DFT results

r2SCAN+D3(BJ) run on triclinic Zn2P2Se5S [#1] finished: electron effective mass = 0.22 m_e
PET-OMat-S (machine-learned potential) run on orthorhombic K3Na6AsP2 [#71] finished: transverse speed of sound in a polycrystal = 2.267 km/s, elastic Debye temperature = 258.2 K
HISS+SOC run on triclinic W2O2I7Br [#1] finished: calculated band gap = 0.21 eV
r2SCAN run on Z-phase TaCrN [#129], (001)-plane biaxial strain: +0.75% finished: density of states within about 0.2 eV of the Fermi level = 0.356 states/eV per atom, energy relative to the unstrained cell = 3.134 meV/atom, mean in-plane stress, positive in tension = 5.857 GPa
r2SCAN-L run on tetragonal Al5N4P [#119] finished: density of states within about 0.2 eV of the Fermi level = 0.045 states/eV per atom
PBEsol+D3(BJ) run on trigonal Mg2SiO4 [#164] (remark: doubtful: it includes the strain energy of another functional's geometry) finished: formation energy = -2.86 eV/atom [measured: Mg2SiO4 (olivine, Pnma): formation enthalpy = -2170.4 kJ/mol (298.15 K)]
PBEsol run on trigonal Hg2Zn4S3Se3 [#156], [0001] axis strained uniaxially by -2% (remark: without LO-TO splitting) finished: highest zone-center phonon = 334 cm-1
r2SCAN run on rhombohedral RbCrF6 [#148], (0001)-plane biaxial strain: -2.4% finished: volume = 14.4 Å³/atom
PBEsol run on Sc2SbTe [R-3m] finished: resistivity at 300 K = 23.8 μΩ cm
SevenNet-l3i5 (machine-learned potential) run on orthorhombic CoCuSn8 [#21] finished: formation energy = -0.04 eV/atom
r2SCAN run on cubic Si [#206], +5.4% [001]/[110] shear strain finished: calculated band gap = 0.00 eV [measured: unstrained Si (BC8, Ia-3): band gap = 0.03 eV (direct)]
HSEsol run on Al2BAs3 [P3m1] finished: calculated smallest direct gap = 1.175 eV
PET-OMAD-S (machine-learned potential) run on ZB GaAs, +6.75% [001]/[110] shear strain finished: lowest optical phonon at the zone centre (negative if imaginary) = 246.3 cm⁻¹
PET-OMAD-S (machine-learned potential) run on trigonal Hf2TiRh9 [#164] finished: bulk modulus = 221 GPa
r2SCAN run on stannite-type Cu2ZnSiTe4 finished: lowest optical phonon at the zone centre (negative if imaginary) = 56.93 cm⁻¹, mean lattice thermal conductivity at 300 K = 8.977 W/(m K), lattice thermal conductivity across the c axis at 300 K = 9.460 W/(m K), lattice thermal conductivity along the c axis at 300 K = 8.012 W/(m K), mean lattice thermal conductivity at 300 K with a single isotope of each element = 9.241 W/(m K)
HSE06 run on rhombohedral CoSnO3 [#148] (remark: without LO-TO splitting) finished: highest zone-center phonon = 643 cm-1
SevenNet-l3i5 (machine-learned potential) run on rhombohedral Cd4Zn3S6Se [#160], (0001)-plane biaxial strain: -1% finished: volume = 23.7 Å³/atom
r2SCAN run on orthorhombic Cd3ZnTe2S2 [#25] finished: volume = 28.3 Å³/atom
HSE06 run on CsVOBr3Cl [P1], on the lattice of RbVOBr3Cl finished: calculated band gap = 2.14 eV
HSE06 run on tetragonal LaCuSb [#109] finished: density of states within about 0.2 eV of the Fermi level = 0.536 states/eV per atom
SCAN run on orthorhombic Cu2SnSiO6 [#25] (remark: not the ground state) finished: magnetic moment = 0.20 μB/atom
r2SCAN run on Ga2NSb [Pmc21], +2.4% uniaxial strain along [100] finished: volume = 18.9 Å³/atom
PBEsol run on cubic Cs3As [#225] finished: formation energy = -0.27 eV/atom
LDA run on tetragonal Zn2Co2N [#123] finished: magnetic moment = 0.21 μB/atom